First-principles data

- YbCu4Al8 in Immm: OFR2 density of states N(E) averaged over approximately EF ± 0.4 eV 0.230 states/eV per atom
- O4WZr in I41/amd, niobium-for-zirconium substitution, site fraction 1/4: PBEsol density of states N(E) averaged over approximately EF ± 0.4 eV 0.778 states/eV per atom
- CCa2GaNi2 in Immm, neutral interstitial calcium, 24-atom cell, chemical potentials of the pure elements: r2SCAN+rVV10 formation energy E_f 2.43 eV
- N2Si(001) surface in Pa-3, thickness t = 11.1 Å: PBEsol IP 5.87 eV